At the PBEsol level, Zn substituting for Ta in θ-TaN [P-6m2] (1 in 18) shows a substitution energy of 4.18 eV.

According to HSE06, an I_Te center (next to 2 Bi, 3 K and 1 Sc) in monoclinic K2ScBiTe4 [P2/m, monoclinic] (1 in 16) (remark: doubtful: it includes the strain energy of another functional's geometry) has a substitution energy of 0.58 eV.

According to MS-PBEl, a Sn_In center (site 2 of 5) in tetragonal Sr2MgIn7 [P-4m2, tetragonal] (1 in 28) (remark: doubtful: it includes the strain energy of another functional's geometry) has a substitution energy of 0.23 eV.

At the MACE-MPA-0+D3(BJ) (machine-learned potential) level, Ga substituting for Hg in Cd2Hg2ZnS5 [F222] (1 in 6) shows a substitution energy of -1.00 eV.

At the r2SCAN level, an Au_Ag center in monoclinic Ag2CO3 (1 in 12) shows a substitution energy of 0.63 eV.

According to SCAN, vanadium replacing titanium in cubic TiW2 [Fd-3m, cubic] (1 in 8) (remark: doubtful: it includes the strain energy of another functional's geometry) has a substitution energy of 1.09 eV.

According to HSE06, a Pd_Ge center (4-fold site) in rhombohedral Al6Ge5 [R-3c, rhombohedral] (1 in 20) has a substitution energy of 0.20 eV.

At the AM05 level, a Ni_Co center in cubic V6RhCo [Pm-3, cubic] (1 in 4) (remark: doubtful: it includes the strain energy of another functional's geometry) shows a substitution energy of 0.15 eV.

According to r2SCAN+rVV10, Cl substituting for F in LuF3 [Pm-3m] (1 in 24) has a substitution energy of 2.34 eV.

According to PBEsol, Sn substituting for P in IrPTe [Pbca] (1 in 8) has a substitution energy of 1.60 eV.

According to r2SCAN+rVV10, a Sb_Te center (site 1 of 3) in orthorhombic ordered W0.5Mo0.5Se0.5Te1.5 [Pmm2, orthorhombic] (1 in 12) has a substitution energy of 1.30 eV.

At the HSE06 level, a Si_Al center (site 1 of 2) in tetragonal RhNiAl2 [P4/mmm, tetragonal] (1 in 12) (remark: doubtful: it includes the strain energy of another functional's geometry) shows a substitution energy of 0.84 eV.

At the r2SCAN+rVV10 level, a Sb_Pt center in 1T-PtTe2 (1 in 9) (remark: doubtful) shows a substitution energy of 1.56 eV.

According to vdW-DF-C09, vanadium replacing zinc (4-fold site) in hexagonal Zn2Mo3O8 [P63mc, hexagonal] (1 in 4) (remark: doubtful: it includes the strain energy of another functional's geometry) has a substitution energy of -0.85 eV.

According to TM, a Hf_Zr center in cubic ZrRuNiIn [F-43m, cubic] (1 in 8) (remark: doubtful: it includes the strain energy of another functional's geometry) has a substitution energy of -0.11 eV.

At the HSE06 level, Ca substituting for Hf (15-fold site) in Hf5Si3 [P63/mcm] (1 in 20) shows a substitution energy of 1.50 eV.

At the PBEsol level, Te substituting for I (site 2 of 3) in La6Ge3I5 [P-1] (1 in 10) shows a substitution energy of 1.02 eV.

At the PBEsol level, a Zn_Hg center in tetragonal Cu2HgSnTe4 [I-42m, tetragonal] (1 in 4) shows a substitution energy of -0.41 eV.

At the PBEsol level, a Nb_Zr center in tetragonal Zr2GaSb3 [P-4m2, tetragonal] (1 in 8) shows a substitution energy of 0.98 eV.

According to WC, a Si_P center in monoclinic ordered InP0.4As0.2Sb0.4 [Cm, monoclinic] (1 in 6) (remark: doubtful: it includes the strain energy of another functional's geometry) has a substitution energy of 1.20 eV.

According to PET-OMat-S (machine-learned potential), Sb substituting for S in HfS2 [I41/amd] (1 in 16) has a substitution energy of 3.20 eV.

According to BLYP, Y substituting for Ba in Ba2SrMgO [P4/mmm] (1 in 12) (remark: doubtful: it includes the strain energy of another functional's geometry) has a substitution energy of -0.15 eV.

According to r2SCAN, Fe substituting for Cu in CuCNS [P63mc] (1 in 8) has a substitution energy of 0.62 eV.

According to LDA, an Ag_Pd center in trigonal Zr3PtPd2Zn3 [P31m, trigonal] (1 in 6) (remark: doubtful: it includes the strain energy of another functional's geometry) has a substitution energy of 1.46 eV.

At the r2SCAN level, Zr substituting for Ta in Mg2TaN3 [C2/m] (1 in 6) shows a substitution energy of 0.84 eV.

At the PBEsol level, vanadium replacing copper in chalcopyrite CuAlS2 (1 in 10) shows a substitution energy of 1.61 eV.

According to r2SCAN, an In_Nb center in tetragonal Cs2RbNbOF5 [I4mm, tetragonal] (1 in 4) (remark: doubtful: a missing or small moment may come from starting with too little spin, or none) has a substitution energy of 1.12 eV.

According to PET-OMat-S (machine-learned potential), a Cl_S center (site 1 of 4) in monoclinic TaSn3S8 [P2/m, monoclinic] (1 in 16) (remark: doubtful: it includes the strain energy of another functional's geometry) has a substitution energy of -0.46 eV.

At the HSE06 level, a Mg_Si center in B20 NiSi (1 in 16) shows a substitution energy of -1.00 eV.

At the r2SCAN+rVV10 level, a Sb_S center (site 1 of 2) in a sheet of ZrTiSnS6 (1 in 24) shows a substitution energy of 2.18 eV.

At the PET-OMat-S (machine-learned potential) level, an As_Te center in monoclinic HfVS2Te2 [P2/m, monoclinic] (1 in 8) (remark: doubtful: it includes the strain energy of another functional's geometry) shows a substitution energy of 0.75 eV.

According to r2SCAN, an Ag_Cu center (5-fold site) in orthorhombic CaCu2As2 [Cmme, orthorhombic] (1 in 12) has a substitution energy of 0.64 eV.